DFT results

Formula, Symmetry, Method, States at the Fermi level [per eV per atom]
tetragonal La2Pt4AlSi3, No. 115, r2SCAN, 0.49
VCr3Al2, P4mm, r2SCAN, 0.46
rhombohedral Ca2Pd5Au12, No. 166, r2SCAN, 0.31
rhombohedral Na2Ag3Zn, No. 166, r2SCAN, 0.27
monoclinic Pd4Cu2Ag3, No. 12, r2SCAN, 0.44
orthorhombic Mn3Rh5, No. 38, r2SCAN, 1.16
orthorhombic TiTaW4, No. 65, r2SCAN, 0.67
monoclinic Ni2PtCu2Zn2, No. 12, r2SCAN, 0.57
orthorhombic PdInGa, No. 62, r2SCAN, 0.32
monoclinic YScAg6, No. 12, r2SCAN, 0.47
tetragonal Pd9Cu2Te, No. 123, r2SCAN, 1.00
tetragonal Mg3In4Ga, No. 139, r2SCAN, 0.40
tetragonal Ca2Pd3ZnAl4, No. 115, r2SCAN, 0.48
Y6Mg5Ge, Cmmm, r2SCAN, 0.87
Y3Sc3IrTe2, P-62m, r2SCAN, 0.76
monoclinic Ta3Al2Si4, No. 5, r2SCAN, 0.16
hexagonal MgMoB4, No. 191, r2SCAN, 0.16
tetragonal SrBi, No. 123, r²SCAN+rVV10, 0.50
orthorhombic Zr11Co4Cu9, No. 65, r2SCAN, 0.77
CaScMg, P4/nmm, r2SCAN, 0.59
orthorhombic Ca7Sn3N2, No. 65, r2SCAN, 0.077
tetragonal Sc4Ir3Al16, No. 123, r2SCAN, 0.21
CeRhAl, Pnma, r2SCAN, 1.11
tetragonal Au2NbGa, No. 123, r2SCAN, 0.45
monoclinic Rb2PuHfTe4, No. 10, r²SCAN+rVV10, 0.49
orthorhombic PtF6, No. 62, r²SCAN+rVV10, 0.88
hexagonal CaRh2Ge, No. 194, r2SCAN, 0.53
tetragonal Ca2AuIn8, No. 123, r2SCAN, 0.41
Sr2ScAg3Sb4, P-4m2, r²SCAN+rVV10, 0.41
orthorhombic Nb3V3Sb2, No. 25, r2SCAN, 0.37
Zr5Pt, Cm, r2SCAN, 1.19
tetragonal LaPd6Au, No. 123, r2SCAN, 0.59